DFT results

We ran DFT-PBEsol on Ti2AgAl3 in P3m1 (remark: without LO-TO splitting) and found that its top zone-centre optical mode is 329 cm-1. We ran SevenNet-0 (machine-learned potential) on Ca<sub>2</sub>WO<sub>5</sub> in C2 (remark: doubtful: it relaxed to a cell whose proportions differ from the given one's by over 8%; without LO-TO splitting) and found that its top zone-centre optical mode is 762 cm-1. When TiAg2Cu3Al4 in Cm is calculated with PET-OMat-S (machine-learned potential) (remark: without LO-TO splitting), the top zone-centre optical mode is 352 cm-1. We ran PET-MAD-S 1.6 (machine-learned potential) on Zr<sub>2</sub>TiGe<sub>2</sub> in P4/mbm (remark: without LO-TO splitting) and found that its top zone-centre optical mode is 251 cm-1. When Sr<sub>2</sub>Zn<sub>3</sub>O<sub>5</sub> in Immm is calculated with MACE-MPA-0 (machine-learned potential) (remark: without LO-TO splitting), the top zone-centre optical mode is 534 cm-1. When CrMoCN in P3m1 is calculated with DFT-PBEsol (remark: without LO-TO splitting), the top zone-centre optical mode is 715 cm-1. When Cs2LiFeCl6 in Fm-3m is calculated with DFT-PBEsol (remark: not the ground state; without LO-TO splitting), the top zone-centre optical mode is 275 cm-1. When YTeBr in Pmmn is calculated with MACE-MPA-0+D3(BJ) (machine-learned potential) (remark: without LO-TO splitting), the top zone-centre optical mode is 190 cm-1. We ran DFT-PBEsol on MgPtIn in I4mm (remark: without LO-TO splitting) and found that its top zone-centre optical mode is 295 cm-1. When Hf<sub>2</sub>SeTe<sub>3</sub> in Pm is calculated with rVV10 (remark: without LO-TO splitting), the top zone-centre optical mode is 184 cm-1. When CaZn<sub>3</sub>Al in I4mm is calculated with PET-MAD-S 1.6 (machine-learned potential) (remark: without LO-TO splitting), the top zone-centre optical mode is 292 cm-1. When Hf<sub>2</sub>GaC in R-3m is calculated with PET-MAD-S 1.6 (machine-learned potential) (remark: without LO-TO splitting), the top zone-centre optical mode is 595 cm-1. When SrPt2In2 in C2/m is calculated with DFT-PBEsol (remark: without LO-TO splitting), the top zone-centre optical mode is 167 cm-1. We ran SevenNet-l3i5 (machine-learned potential) on Ta<sub>4</sub>Mo<sub>3</sub> in C2/m (remark: without LO-TO splitting) and found that its top zone-centre optical mode is 199 cm-1. When Ti<sub>4</sub>VGe<sub>3</sub> in I4/mcm is calculated with PET-OMAD-S (machine-learned potential) (remark: without LO-TO splitting), the top zone-centre optical mode is 337 cm-1. When NiAlNO in P4/nmm is calculated with DFT (r2SCAN) (remark: without LO-TO splitting), the top zone-centre optical mode is 801 cm-1.